1. Cs1 Te2 Ti1 (C2/c), neutral V_Ti defect, 32-atom cell: PBEsol+DMFT largest lasting magnetic moment of any d shell in the paramagnetic regime 0.837 μB, largest unscreened (instantaneous) d-shell local moment 1.699 μB
2. Pt3Pd3S11Cl (P1), far pair: rVV10 pair interaction energy E_int (negative values indicate attraction) -0.020 eV
3. At1 La1 Ni1 O6 (P312), neutral Arᵢ defect, 27-atom cell, from the pure elements: PET-MAD-S 1.6+D3(BJ) (machine-learned potential) formation energy E_f 2.74 eV
4. BaNbO3 (P63/mmc), V substituting for Nb, 1 in 8: r²SCAN+D3(BJ) substitutional energy -0.33 eV